{"compound": "zirconium nitride Zr6N5", "space_group": "No. 12", "method": "r²SCAN", "bulk modulus B0 [GPa]": 227}
{"compound": "CuBeGaSe3", "space_group": "C2221", "system": "temperature: 300", "method": "r²SCAN", "κL,c(300 K) from DFT (r2SCAN) + phonon BTE [W/mK]": 10.69}
{"compound": "Sc4As3S", "space_group": "No. 65", "method": "r²SCAN", "density [g/cm^3]": 4.57, "E_hull (compound itself excluded from the hull) [meV atom⁻¹]": 3, "E_coh [eV/atom]": 5.20, "DOS at the Fermi level [per eV per atom]": 0.23}
{"compound": "scandium gallium oxide ScGaO3", "space_group": "No. 33", "method": "HSE", "computed band gap Eg [eV]": 5.41}
{"compound": "strontium lanthanum gallate", "space_group": "No. 63", "system": "(100) surface", "method": "r²SCAN", "surface energy γ [J/m2]": 1.15}
{"compound": "thallium palladium selenide Tl2PdSe2", "space_group": "No. 55", "system": "(100) surface", "method": "r²SCAN", "surface energy γ [J/m2]": 0.32}
{"compound": "thallium strontium bismuth oxide TlSr2BiO6", "space_group": "No. 12", "method": "r²SCAN", "density [g/cm^3]": 7.61, "E_hull (compound itself excluded from the hull) [meV atom⁻¹]": 21, "E_coh [eV/atom]": 4.33}
{"compound": "Hf3ZrN", "space_group": "Cm", "method": "Meep, on r2SCAN", "wire-grid extinction ratio (ER) at λ = 365 nm [dB]": 25.2, "wire-grid transmittance T at λ = 365 nm [%]": 66}